clean Cu(100), F atom (bonded to 2 Cu of the surface; one of 2 alike) of reacted XeF2 (split into Xe (on Cu) and 2 × F (on Cu)), adsorbed at an areal density of 0.99/nm²
functional: r2SCAN+rVV10
remark: other products may be lower
length of the F-Cu bond to the substrate: 1.94 Å
perpendicular height above the outermost heavy atom of the adsorbate-free substrate: 1.5 Å